Computed values

## LaNiC2 (space group Amm2)
r2SCAN+rVV10 results
crystal density: 6.68 g/cm³
energy relative to competing phases: -46 meV per atom
atomization energy per atom: 6.50 eV atom⁻¹
DOS at the Fermi level: 0.51 per eV per atom

## Sr2HgUO6 (space group R-3m)
DFT (r2SCAN) results
crystal density: 7.16 g/cm³
energy relative to competing phases: -1 meV per atom
atomization energy per atom: 5.47 eV atom⁻¹

## Zr4HI5 (space group C2/m)
optB86b-vdW results
crystal density: 6.12 g/cm³
energy relative to competing phases: 129 meV per atom
DOS at the Fermi level: 0.65 per eV per atom

## Ca2Pb5Si (space group P4/mmm)
DFT-PBEsol results
crystal density: 8.82 g/cm³
DOS at the Fermi level: 0.27 per eV per atom

## Rb2Nb3Sn5I (space group P-6m2)
DFT (r2SCAN) results
crystal density: 4.92 g/cm³
atomization energy per atom: 3.84 eV atom⁻¹
DOS at the Fermi level: 0.435 per eV per atom

## Ca7NiGe (space group P-6m2)
DFT-PBEsol results
crystal density: 2.16 g/cm³
DOS at the Fermi level: 1.07 per eV per atom

## proton-ordered ice Ic (H2O)
DFT (r2SCAN) results
crystal density: 0.99 g/cm³
expt.: H2O (hexagonal ice, P63/mmc): density 0.917 g/cm³

## KCuO2 (space group Cmcm)
DFT (r2SCAN) results
crystal density: 3.24 g/cm³
energy relative to competing phases: -82 meV per atom
atomization energy per atom: 3.77 eV atom⁻¹